gaseous CH3C(CH2)NC(CH3)NC(CH3)CH3 / PBE0-D3(BJ) / molecular dipole 3.20 D / E_HOMO -6.13 eV / theoretical H-L gap 5.71 eV / zero-point energy, E_ZPE 543.3 kJ/mol / S°(298 K) 452 J/(mol K)
the reaction acac* → CH3C(O)CHC(CH2)O* + H* on Cu(111), acac: acetylacetonate / r2SCAN+rVV10//rev-vdW-DF2 (remark: the same calculation in rev-vdW-DF2 missed its lab check) / activation energy from the adsorbed reactant 1.05 eV
amorphous HfO2 with 6.7 OH groups/nm², C atom (bonded to H and 2 C; one of 4 alike) of intact adsorbed MgCp2, coverage 0.84 per nm² / r2SCAN on r2SCAN+rVV10 geometries (remark: one small patch, and a learned potential made the glass; partly dissociated, with a bond stretched by over 18%) / ground-state QTAIM charge of C -0.18 e / Bader charge on core-ionised C, counting the hole's positive charge -1.26 e / adsorbate Bader electron gain in the core-hole state (overstates charge transfer) 0.12 / range (max − min) of C 1s shifts over like atoms in the initial-state approximation 0.11 eV
elementary step CH3CH(C)NCHCNC(CH2)CH2* + * → CH3CH(C)NCHCNC(CH)CH2* + H* on Ni(111) / harmonic transition-state theory on optB88-vdW//rev-vdW-DF2 (remark: the same calculation in rev-vdW-DF2 missed its lab check on barriers) / log10 of the forward rate constant in s⁻¹ at 200 °C 2.0 / log10 of the forward rate constant in s⁻¹ at 300 °C 4.0 / log10 of the forward rate constant in s⁻¹ at 400 °C 5.5 / log10 kb (s⁻¹ per site, unit coverages) at 300 °C 7.6
cubic rocksalt (B1) AlN with calcium and zirconium substituting 16.7% and 16.7% of the cations, respectively, stress-free, one quasi-random Al32Ca8Zr8N48 cell / HSE06 on r2SCAN+rVV10 geometries (remark: this method missed its lab check) / theoretical bandgap (counting any defect levels) 2.58 eV
gas-phase reaction ZrCp(NMe2)3 + NH3 → ZrCp(NH2)(NMe2)2 + HNMe2 / ωB97M-V//PBE0-D3(BJ) (remark: not checked against measurements) / ΔH_298K for the reaction 0.6 kJ/mol / free energy change ΔG for the reaction at 298 K, 1 bar -7 kJ/mol / free energy change ΔG for the reaction at 500 K, 1 bar -14 kJ/mol / free energy change ΔG for the reaction at 700 K, 1 bar -21 kJ/mol
gas-phase reaction YCl3(NH2Me) → YCl3 + MeNH2 / a collision-limit estimate on ωB97M(2)//PBE0-D3(BJ) (remark: not checked against measurements) / log10 k∞ (s⁻¹), upper bound, 200 °C 0.3 / log10 k∞ (s⁻¹), upper bound, 300 °C 3.4 / log10 k∞ (s⁻¹), upper bound, 400 °C 5.5
La-substituted, oxygen-deficient TiO2 (α-PbO2 type, 2 Ti replaced and 1 O removed per 16 f.u.), lowest arrangement found, stress-free / HSE06 on r2SCAN+rVV10 geometries (remark: the same calculation in r2SCAN+rVV10 missed its lab check; the rutile cell is partly reconstructed; the rutile cell can't hold a distortion that may lower it; the α-PbO2-type cell is partly reconstructed; these methods wrongly put other TiO2 phases below rutile; the α-PbO2-type cell's phonons weren't tested) / energy with the rutile phase taken as zero -101.8 meV per formula unit